Calculated properties

crystal & space group & system & theory & result \\
\hline
BaCdSiTe$_4$ & Ama2, #40 & Ta$_\text{Si}$ & the study of a defect in HSE06 (with r2SCAN+rVV10's lattice and size correction) & Ta's donor level below the conduction-band bottom, by HSE06 0.15 eV; defect's deepest level by HSE06, from the nearer band edge 0.15 eV \\
Cu$_2$BeHfTe$_4$ & P$\bar{4}$2m, #111 & Ta$_\text{Hf}$ & the study of a defect in HSE06 (with r2SCAN's lattice and size correction) & Ta's donor level below the conduction-band bottom, by HSE06 0.64 eV; defect's deepest level by HSE06, from the nearer band edge 0.64 eV \\
MgCdGeTe$_4$ & I$\bar{4}$, #82 & Ta$_\text{Ge}$ & the study of a defect in HSE06 (with r2SCAN+rVV10's lattice and size correction) & Ta's donor level below the conduction-band bottom, by HSE06 0.56 eV; defect's deepest level by HSE06, from the nearer band edge 0.56 eV \\
MgBeGe$_2$As$_4$ & I$\bar{4}$, #82 & Ta$_\text{Ge}$ & the study of a defect in HSE06 (with r2SCAN's lattice and size correction) & Ta's donor level below the conduction-band bottom, by HSE06 0.66 eV; defect's acceptor level by HSE06, above the valence-band top 1.25 eV; defect's deepest level by HSE06, from the nearer band edge 0.60 eV \\